Calculated properties

[r2SCAN meta-GGA] KAgTa2O6 [R32]: ρ_calc = 8.03 g/cm^3, E_hull (compound itself excluded from the hull) = 19 meV atom⁻¹, atomisation energy per atom = 6.24 eV/atom
[r2SCAN+U] Gd3BiTi4O14 [P21]: ρ_calc = 6.83 g/cm^3, E_hull (compound itself excluded from the hull) = 13 meV atom⁻¹
[r2SCAN meta-GGA] Er2O2(SO4) [C2/c]: ρ_calc = 7.51 g/cm^3, E_hull (compound itself excluded from the hull) = -39 meV atom⁻¹
[r2SCAN meta-GGA] SrCaNi2H6 [P4/mmm]: ρ_calc = 4.55 g/cm^3, E_hull (compound itself excluded from the hull) = 23 meV atom⁻¹, atomisation energy per atom = 3.19 eV/atom, density of states at the Fermi level = 0.20 per eV per atom
[r2SCAN+rVV10] P4Se3 [P21/m]: ρ_calc = 3.21 g/cm^3, E_hull (compound itself excluded from the hull) = 23 meV atom⁻¹, atomisation energy per atom = 3.23 eV/atom
[r2SCAN meta-GGA] Cs2RbSrSiS4Br [P21/c]: ρ_calc = 3.42 g/cm^3, E_hull (compound itself excluded from the hull) = 15 meV atom⁻¹, atomisation energy per atom = 3.85 eV/atom
[r2SCAN+rVV10] TiPtSi [F-43m]: ρ_calc = 8.97 g/cm^3, E_hull (compound itself excluded from the hull) = 35 meV atom⁻¹, atomisation energy per atom = 6.32 eV/atom
[r2SCAN meta-GGA] CoAlB4 [Cmmm], no spin: ρ_calc = 4.40 g/cm^3, atomisation energy per atom = 5.48 eV/atom, density of states at the Fermi level = 0.284 per eV per atom
[r2SCAN+U] VO [Cmcm]: ρ_calc = 5.55 g/cm^3, E_hull (compound itself excluded from the hull) = 19 meV atom⁻¹ [experiment: VO (cubic, defect NaCl type, Fm-3m): density 5.76 g/cm³]
[r2SCAN+rVV10] HgP2 [I4122]: ρ_calc = 6.57 g/cm^3, E_hull (compound itself excluded from the hull) = 23 meV atom⁻¹, atomisation energy per atom = 2.59 eV/atom, density of states at the Fermi level = 0.06 per eV per atom
[r2SCAN+rVV10] Rb2SnBr2F2 [Pnma]: ρ_calc = 4.10 g/cm^3, E_hull (compound itself excluded from the hull) = 21 meV atom⁻¹, atomisation energy per atom = 3.58 eV/atom
[r2SCAN+rVV10] Zr2OS3 [P21/m]: ρ_calc = 4.00 g/cm^3, E_hull (compound itself excluded from the hull) = 59 meV atom⁻¹, atomisation energy per atom = 6.27 eV/atom
[r2SCAN+U] Na9Cu7O8 [Amm2]: ρ_calc = 3.51 g/cm^3, E_hull (compound itself excluded from the hull) = 12 meV atom⁻¹
[r2SCAN+rVV10] CuPS [Pnma]: ρ_calc = 4.10 g/cm^3, E_hull (compound itself excluded from the hull) = 4 meV atom⁻¹, atomisation energy per atom = 3.88 eV/atom, density of states at the Fermi level = 0.04 per eV per atom
[DFT (PBEsol)] Fe3Te [P4/nmm]: ρ_calc = 7.93 g/cm^3, E_hull (compound itself excluded from the hull) = 111 meV atom⁻¹, density of states at the Fermi level = 0.78 per eV per atom
[r2SCAN meta-GGA] ScBeSi [P-6m2]: ρ_calc = 3.01 g/cm^3, E_hull (compound itself excluded from the hull) = -23 meV atom⁻¹, atomisation energy per atom = 4.79 eV/atom, density of states at the Fermi level = 0.37 per eV per atom
[r2SCAN+rVV10] Ag2TeS [Cmc21]: ρ_calc = 6.43 g/cm^3, E_hull (compound itself excluded from the hull) = 70 meV atom⁻¹, atomisation energy per atom = 2.99 eV/atom, density of states at the Fermi level = 0.11 per eV per atom
[r2SCAN+rVV10] Cd7SiAs6 [P213]: ρ_calc = 6.17 g/cm^3, E_hull (compound itself excluded from the hull) = 24 meV atom⁻¹, atomisation energy per atom = 2.46 eV/atom
[r2SCAN+U] MgVO3 [P-1]: ρ_calc = 4.09 g/cm^3, E_hull (compound itself excluded from the hull) = 21 meV atom⁻¹
[r2SCAN+rVV10] ordered Mg0.5Cd0.5Sb2 [C2221]: ρ_calc = 5.73 g/cm^3, E_hull (compound itself excluded from the hull) = 91 meV atom⁻¹, atomisation energy per atom = 2.46 eV/atom
[r2SCAN meta-GGA] InAl4N5 [I-4m2]: ρ_calc = 4.29 g/cm^3, E_hull (compound itself excluded from the hull) = 65 meV atom⁻¹, atomisation energy per atom = 5.33 eV/atom
[r2SCAN meta-GGA] SiO2 [Ia-3d]: ρ_calc = 2.30 g/cm^3, E_hull (compound itself excluded from the hull) = 14 meV atom⁻¹, atomisation energy per atom = 6.46 eV/atom [experiment: SiO2 (hexagonal): density 2650 kg/m³ (298 K); SiO2 (quartz, P3121): cohesive energy 1851 kJ/mol, or 6.395 eV per atom (0 K)]
[r2SCAN+rVV10] K2Sn2O3 [Pmmn]: ρ_calc = 4.23 g/cm^3, E_hull (compound itself excluded from the hull) = -47 meV atom⁻¹, atomisation energy per atom = 4.11 eV/atom [experiment: K2Sn2O3 (rhombohedral, R-3m): density 3.98 g/cm³]
[r2SCAN+D4] CdSb2Se2S2 [Pnma]: ρ_calc = 5.36 g/cm^3, E_hull (compound itself excluded from the hull) = 25 meV atom⁻¹